DFT results

## perovskite SrTiO3:Ba (3 Ba_Sr per 4 f.u.), lowest arrangement found, (001) film at +2% biaxial strain, space group Pmm2, pseudocubic axes a ≤ b
r2SCAN+rVV10 results
remark: not checked against measurements; for one orientation of the dopants
length of lattice vector a: 4.058 Å
b lattice parameter: 4.058 Å
lattice parameter c: 3.904 Å
V_cell/Z: 64.28 Å^3
average cation–anion–cation bond angle between linked octahedra: 171.2 deg

## dehydrated amorphous SiO2 surface exposing strained silicon atoms and bearing 1.4 free OH groups per square nanometer, N atom (bonded to H and 2 Si, and to Si of the surface) of intact adsorbed SiMe3(NHSiMe3), 0.69 nm⁻² coverage
r2SCAN ΔSCF on r2SCAN+rVV10 geometries results
remark: not checked against measurements; one small patch, and a learned potential made the glass; the surface is metastable, as it has a lower form
core-level N 1s binding-energy shift (relative to N bonded to H and 2 Si in gaseous SiMe3(NHSiMe3)): 2.22 eV
initial-state part of the N 1s shift (relative to N bonded to H and 2 Si in gaseous SiMe3(NHSiMe3)): 3.15 eV
final-state (screening) part of the N 1s shift (relative to N bonded to H and 2 Si in gaseous SiMe3(NHSiMe3)): -0.93 eV

## Mo_Al in Al3Ta(110) (Al termination, depth 1.1 Å)
r2SCAN+rVV10 on rescaled rev-vdW-DF2 geometries results
remark: the same calculation in rev-vdW-DF2 missed its lab check on pure metals
Mo-for-Al substitution energy vs. solid molybdenum and aluminum: 1.16 eV
impurity segregation energy, E(this site) − E(same site type 4.0 Å deep): -0.38 eV

## F-adsorbed Mo(100) (θ = 1.3 F/nm², initially adsorbate-free surface), reaction 1/2 F2(g) → F(surface), simulation cell with a 0.79 nm² cross-section parallel to the surface
rev-vdW-DF2//r2SCAN+rVV10 results
remark: r2SCAN+rVV10 missed its lab check; a rebuilt layer, which a real surface needn't reach; r2SCAN+rVV10's magnetism here may be an artefact
mean reaction energy between zero coverage and this coverage: -4.33 eV

## amorphous oxide with a metal composition of In:Ga:Zn = 3:2:1, O atom (bonded to 3 In and 1 Ga at 1.92 to 2.18 Å), quenched, defect-free, sample ID 1
r2SCAN results
remark: such values missed their lab check; a learned potential made the glass
¹⁷O C_Q: 2.20 MHz
quadrupole asymmetry parameter η: 0.62

## elementary step CHCH2CCCHCHC* + O* → CHCHCCCHCHC* + OH* on Ir(211)
harmonic transition-state theory on r2SCAN+rVV10//rev-vdW-DF2 results
remark: the same calculation in rev-vdW-DF2 missed its lab check on barriers
lg(kf/s⁻¹) at 200 °C, site-normalised, unit coverages: 3.1
lg(kf/s⁻¹) at 300 °C, site-normalised, unit coverages: 4.8
lg(kf/s⁻¹) at 400 °C, site-normalised, unit coverages: 6.0
300 °C reverse rate constant per site at unit coverages, log10(k/s⁻¹): 3.4

## free-standing Hf0.5Zr0.5O2 slab (parent phase: polar orthorhombic Pca21, orientation: (100), cation layers: 6), polar axis c, Hf and Zr in alternate planes, 1×2 cell, bare, doped with 1 La for Hf and 1 interstitial H per 51 Å² cell, dopants in the second cation layer at the face with the lower vacuum level before doping
r2SCAN on r2SCAN+rVV10 geometries results
remark: the same calculation in r2SCAN+rVV10 missed its lab check; includes a move of the H to the surface
relative energy of La at this site vs. the film center (negative if more stable here): -0.943 eV per La

## columbium [Im-3m, #229], freestanding 0.67-nm-thick (111)-oriented thin film, number of atomic layers N = 7
r2SCAN results
remark: magnetic here, unlike the bulk, perhaps spuriously; functionals differ widely on its moments
largest local magnetic moment on any atom: 0.50 Bohr magnetons
algebraically smallest magnetic moment on any atom (largest moment defined as positive): -0.49 Bohr magnetons
summed site magnetic moments Σm_i per 7-atom cell: 0.01 Bohr magnetons

## gaseous RuF2Cl⁺, quintet, cation of: chlorodifluororuthenium
ωB97X-D3(BJ) results
remark: a ground state's spin is unsure
harmonic normal-mode frequency no. 1 of 6 counted from the lowest: 133 cm⁻¹
harmonic normal-mode frequency no. 2 of 6 counted from the lowest: 168 cm⁻¹
harmonic normal-mode frequency no. 3 of 6 counted from the lowest: 200 cm⁻¹
harmonic normal-mode frequency no. 4 of 6 counted from the lowest: 496 cm⁻¹
harmonic normal-mode frequency no. 5 of 6 counted from the lowest: 730 cm⁻¹
harmonic normal-mode frequency no. 6 of 6 counted from the lowest: 786 cm⁻¹

## Mo(NH)F4 on β-Mo2N(001) with both Mo and N atoms in the terminating layer
rev-vdW-DF2 results
q_ads (Bader): -1.46 e
work function shift on adsorption at 1 adsorbate per 1.08 nm²: 1.04 eV
highest-frequency harmonic mode of the adsorbate: 3385 cm⁻¹

## layered hexagonal (held flat) ZnO with Mg on 41.7% of the cation sites, stress-free, one quasi-random Zn28Mg20O48 cell
r2SCAN+rVV10 results
remark: not checked against measurements
total energy difference with respect to the wurtzite phase: 24.2 meV per formula unit

## amorphous oxide with a metal composition of In:Ga:Zn = 3:1:2, O atom (bonded to 3 In and 1 Zn; 3.29 Å from the defect) at interstitial H (charge +1; as a hydroxyl; nearest metals Zn at 2.4 Å, In at 2.7 Å, In at 2.7 Å, In at 2.7 Å and Ga at 3.4 Å)
r2SCAN results
remark: such values missed their lab check; a learned potential made the glass
¹⁷O C_Q: 3.55 MHz
quadrupole asymmetry parameter η: 0.42

## amorphous oxide with a metal composition of In:Ga:Zn = 1:1:2, In atom (with a share of the trapped electrons; neighbours O at 2.10, 2.10, 2.12 and 2.13 Å; nearest metal In at 2.93 Å; 2.44 Å from the defect) at an O vacancy (charge 0; the missing O was bonded to 2 In and 1 Ga; nearest metals In at 2.0 Å, In at 2.4 Å, Ga at 2.6 Å, Zn at 3.1 Å and In at 3.8 Å)
r2SCAN results
remark: a learned potential made the glass
s-electron gain inside the atomic sphere vs. the same atom with no defect: 0.05

## gaseous BiBr3, name: bismuth tribromide
B2GP-PLYP-D3(BJ)//ωB97X-D3(BJ) results
remark: not checked against measurements
vertical ionization potential: 9.96 eV
ionization energy (adiabatic): 9.67 eV
vertical electron affinity: 1.53 eV
adiabatic electron affinity: 2.42 eV
vertical electron detachment energy of the anion: 3.73 eV

## a-Al2O3 with a surface OH coverage of 7.2 per nm², reaction O-H* + Zr(NMe2)4 → O-Zr(NMe2)3* + HNMe2 (Zr(NMe2)4 = tetrakis(dimethylamido)zirconium), 10 Pa gas pressure, 1.11 nm² cell
transition-state theory on HSE06-D3(BJ)//r2SCAN+rVV10 results
remark: r2SCAN+rVV10 missed its lab check on sticking probabilities; crowded by its periodic images; includes a surface proton's move; one patch of a glass that a learned potential made; the slab has a lower form
Arrhenius activation energy referenced to the adsorbed state at 250 °C: 0.14 eV
log10 of the rate constant from the adsorbed state in s⁻¹ at 250 °C: 10.4

## non-crystalline InGaZnO4 formed by cooling at 3 kelvin per picosecond, defect-free
r2SCAN results
remark: such values missed their lab check, which had only other elements; a learned potential made the glass
average absolute indium-115 quadrupole coupling constant C_Q (mean of 7 quenched samples): 208 MHz
lower end of the range of mean ¹¹⁵In C_Q magnitudes across 7 quenched samples: 181 MHz
¹¹⁵In ⟨abs(C_Q)⟩ (max over 7 quenched cells): 227 MHz
scatter (1σ) of the mean size of the quadrupole coupling C_Q of ¹¹⁵In (over 7 quenched samples): 14 MHz

## atomic H adsorbed on Al/Ni-terminated NiAl(110) precovered with 0.6 Ni(Cp) per nm², 1.64 nm² of surface per periodic cell
RPBE//rev-vdW-DF2 results
remark: the same calculation in rev-vdW-DF2 missed its lab check on clean surfaces
formation energy referenced to gas-phase H2: -0.21 eV

## bare monoclinic WO3(001), ordered monolayer of the thiol C11H24S (R-SH → RS* + H*, R = undecyl, H* on a surface anion), 1.84 molecules per nm², 1 per cell
rev-vdW-DF2 results
remark: this kind of calculation missed its lab check; such tilts were far too large; protons moved, so the layer isn't quite the equation's product
off-normal tilt of the molecular chains: 70 deg

## [Cu(HSO4)(H2O)5]⁺ dissolved in water, octahedral, doublet, ligand bound by 1 sulfuryl O, protonated at sulfuryl O; ligand, in any protonation state: sulfate
ωB97M-V/SMD//B3LYP-D4 with no outer waters results
IAO net charge q(Cu): 1.46 e
intrinsic atomic orbital charge on the hydrogen sulfate ligand: -0.9 e
average IAO charge per water ligand: 0.09 e
max q_IAO(H): 0.442 e
spin population at the Cu center: 0.80

## tetragonal (P42/nmc) HfO2 with La on 6.25% of the cation sites, Sc on 6.25% of the cation sites and compensating vacancies on 3.12% of the O sites, stress-free, one quasi-random Hf28La2Sc2O62 cell
HSE06 results
remark: the same calculation in r2SCAN+rVV10 missed its lab check; the tetragonal cell is distorted, and is tetragonal only on average
εr^S (static, mean): 31.5
lowest principal static dielectric constant at constant strain: 23.9
middle principal static relative permittivity at fixed strain: 30.1
greatest principal value of the static relative permittivity tensor at zero strain change: 40.5

## monolayer SnS in the SnS-type structure, -2% strain in the AC direction, ZZ lattice constant fixed, relaxed from a polar geometry
r2SCAN+rVV10 results
remark: not checked against measurements
length of the shortest Sn–S bond at the 5-coordinated Sn site: 2.57 Å
distance from 5-coordinate Sn to its farthest S neighbor: 3.22 Å

## CO adsorbed on Ge(100)-(2×1), with one OH and one H on each dimer, and every OH on the same side of the row, coverage 0.78 per nm², intact
r2SCAN+rVV10 results
remark: at best metastable, as a reacted form is lower in r2SCAN+rVV10
d_min(C_ads···H_surf), nonbonded: 2.27 Å
largest C-O bond length change upon adsorption: -0.002 Å

## HBr on the chlorinated monoclinic HfO2(-111) slab, terminal Cl at 2.3 nm⁻² and bridging Cl at 6.9 nm⁻², non-dissociative adsorption, θ = 0.76 nm⁻²
r2SCAN+rVV10 results
length of the shortest Br-H···Cl H-bond, measured from the adsorbate H atom to the acceptor: 2.28 Å
largest Br-H bond length change upon adsorption: 0.020 Å

## aqueous-phase reaction of F⁻/NH4⁺ with the low-k OSG model cluster SiF3–CH3 that breaks the Si–C bond, reactants plus 3 explicit H2O, preformed etchant complex conc. 1 M, associative mechanism
ωB97M-V/C-PCM//B3LYP-D4 results
remark: this method missed its lab check
free energy of the pre-reaction complex with respect to the isolated reactants at 25 °C: 30.1 kJ/mol
Gibbs free energy of the first transition state (Si-F bond formation) relative to the separated reactants at 25 °C: 32.7 kJ/mol
Gibbs energy change from the separated reactants to the first intermediate (adduct) at 25 °C: -4.0 kJ/mol
ΔG‡(TS2) with respect to the separated reactants for Si–O bond formation at 25 °C: 23.9 kJ/mol
Gibbs free energy change from the separated reactants to the second intermediate, an adduct, at 25 °C: 24.7 kJ/mol
Gibbs energy of the third transition state relative to the separated reactants (Si-C breaks and H transfer, 25 °C): 123.3 kJ/mol